DFT results

According to MN12-SX, InNbO4 (C2) has a calculated band gap of 4.11 eV.